DFT results

In3AlAs4 (P-43m), Cr on In's site, an ordered alloy by HSE06 hybrid DFT → r_min(Cr–As), charge state q = +1 2.45 angstrom, Cr dopant offset from the lattice site at q = +1 0.01 angstrom, r_min(Cr–As), charge state q = 0 2.48 angstrom, Cr dopant offset from the lattice site at q = 0 0.09 angstrom, r_min(Cr–As), charge state q = -1 2.53 angstrom, Cr dopant offset from the lattice site at q = -1 0.01 angstrom
gas-phase silylation CoCp2 + SiH4 → Co(SiH3)Cp + CpH by PW6B95-D3(BJ)//ωB97X-D3(BJ) (remark: not checked against measurements) → transition-state enthalpy relative to the free reactants at 298 K for the quartet pathway 164.6 kJ mol⁻¹
pristine Mo(110), bis(cyclopentadienyl)dihydridomolybdenum adsorbed on a full inhibitor layer of bis(dimethylamino)dimethylsilane (bound by SiMe2(NMe2)2 → SiC6H17N2* + ½ H2; 2.0 per nm²), less one molecule per cell,, 10 Pa gas pressure, 1.54 nm² cell by transition-state theory on r²SCAN+rVV10 (remark: not checked against measurements; with estimated vibrations) → log10 of the equilibrium site occupancy (fraction of sites) by the intact molecule at 250 °C, neglecting reactions 0.0
a-InGaZnO4 at a low density of 4.75 g/cm³, O atom (bonded to 1 In, 1 Ga and 2 Zn; to 1 Ga and 2 Zn without the defect; 2.93 Å from the defect) at interstitial H (charge -1; as H on metal; nearest metals Ga at 1.5 Å, Ga at 3.6 Å, Ga at 3.6 Å and Zn at 3.9 Å) by LAK on r²SCAN geometries (remark: such values missed their lab check; a learned potential made the glass; usually not the lowest form at this charge; the sign means little, as η is near 1) → C_Q(¹⁷O) 2.57 MHz
thermal ALD cycle Ru(Me-amd)2(CO)2 / purge / HCOOH / purge for Ru on Ru(10-15), doses: 10 Pa for 2 s then 100 Pa for 10 s, with 5 s purges, Me-amd: N,N'-dimethylacetamidinate by a mean-field microkinetic model on RPBE//rev-vdW-DF2 (worse than guessing on published processes) (remark: this model missed its lab check; every site acts as a step edge in the model; the precursor already loosens a ligand as it lands; the model has no sink for the precursor's carbon, so any that stays limits growth; self-limited growth) → net Ru GPC at 100 °C 0.26 atoms/nm²
amorphous Al2O3 with 7.2 OH per nm², reaction phenol → OPh* + H* (by O-H scission), 1.11 nm² cell, gas at 10 Pa by transition-state theory on ωB97M-V//r²SCAN+rVV10 (remark: r2SCAN+rVV10 missed its lab check on sticking probabilities; a lower path may exist; includes a surface proton's move; one patch of a glass that a learned potential made; the product can fall back, so it assumes a further step that takes 1 s; the slab has a lower form; with estimated vibrations) → log10 of the net turnover frequency in s⁻¹ at 150 °C, neglecting competing reactions -0.6, log10 of the net turnover frequency in s⁻¹ at 250 °C, neglecting competing reactions -2.6, log10 of the net turnover frequency in s⁻¹ at 350 °C, neglecting competing reactions -4.5, log10 of the net turnover frequency in s⁻¹ at 450 °C, neglecting competing reactions -5.8
the reaction AlCl2I* → AlCl2* + I* on Al/Sc-terminated Al3Sc(111) by r²SCAN+rVV10//rev-vdW-DF2 (remark: the same calculation in rev-vdW-DF2 missed its lab check) → ETS − EIS, with the adsorbed reactant as initial state 0.11 eV, ETS − E(gas-phase reactant) -2.13 eV
silicon carbide (P6_3mc), single Shockley fault with Zhdanov notation (3,1) on (0001), 4H, Zhdanov sequence towards the Si face, in-plane biaxial compression of 2% by HSE06 on r²SCAN geometries → electron potential-energy step across the fault, towards the cation face 0.001 eV
the gas-phase reaction SiCl3(OMe) → SiHCl3 + HCHO by ωB97M(2)//PBE0-D3(BJ) (remark: not checked against measurements) → one-step activation enthalpy at 298 K 343.4 kJ mol⁻¹
blue gold (In2Au) by r²SCAN + spin-orbit coupling + Boltzmann transport (remark: the same calculation in r2SCAN missed its lab check) → electron mean free path at 295 K, ρλ/ρph 13.5 nm, λe (current-weighted, T = 295 K) 14.4 nm
Si3Ge (P-4m2) with As on 12.5% of the Ge sites (1.5×10²¹ cm⁻³), ordered alloy, periodic array of neutral dopants, at the undoped r2SCAN lattice, no spin-orbit coupling by r2SCAN meta-GGA (remark: not checked against measurements) → Fermi level position above the conduction band edge of the undoped host in the rigid-band approximation (RBA) at the same electron count 0.539 eV, density of states at the Fermi energy for a rigid-band model of the pristine host with equal electron density 7e+21 per eV per cm³
the aqueous cleavage of the Si-N bond of Si(NH2)2F-NHSiH3 (a cluster model of silicon nitride) by H2SO4, 3 further explicit waters, etchant at 1 mol/L, its parts already together, associative path by ωB97M-V/SMD//B3LYP-D4 (remark: this method missed its lab check) → electronic energy change on forming the reactant complex from the isolated reactants -79.6 kJ mol⁻¹, electronic energy of the first transition state (Si-O bond formation) relative to the separated reactants -72.4 kJ mol⁻¹, first-intermediate (adduct) electronic energy relative to the free reactants -108.3 kJ mol⁻¹, electronic energy change from the isolated reactants to transition state 2 (hydrogen transfer) -102.4 kJ mol⁻¹, ΔEel(separated reactants → adduct IM2) -121.2 kJ mol⁻¹, ΔE(TS3, H transfer) relative to isolated reactants -119.8 kJ mol⁻¹
subsurface interstitial N under the Ir(111) surface, the most weakly bound atom of an adsorbed layer of 10.3 N atoms/nm² (6 per cell), with the others left on the surface, most stable site 2.15 to 4.3 Å deep by BEEF-vdW on rescaled rev-vdW-DF2 geometries (remark: the same calculation in rev-vdW-DF2 missed its lab check on pure metals; reference state: metastable, as a structure with two adatoms bonded lies lower) → relative energy (on-surface nitrogen taken as zero) 1.60 eV
HI* → H* + I* on Si-terminated TaSi2(10-12) by rev-vdW-DF2 (remark: this method missed its lab check) → ETS − EIS, with the adsorbed reactant as initial state 0.04 eV, ETS − E(gas-phase reactant) -0.29 eV
second intermediate in the aqueous cleavage of the P-O bond of PO(OH)2-OSi(OH)3 (a cluster model of phosphosilicate glass) by water, 3 further explicit waters, in pure water, associative path; at this point: adduct by ωB97M-V/SMD//B3LYP-D4 → bond order (Wiberg) of the P–O linkage to the departing fragment 0.59, partial charge on the central P from IAO population analysis 2.23 e, leaving O atom charge (IAO) -1.01 e
adlayer of vtms on Al-terminated θ-CuAl2(001), 1.83 nm² cell, vtms: vinyltrimethylsilane, SiC5H12 by RPBE//rev-vdW-DF2 (remark: not checked against measurements; the surface itself rearranges; a forced packing, past saturation) → average E_ads at 3.3 adsorbates/nm², negative for exothermic adsorption 0.40 eV, average E_ads at 3.8 adsorbates/nm², negative for exothermic adsorption 1.01 eV, average E_ads at 4.4 adsorbates/nm², negative for exothermic adsorption 1.89 eV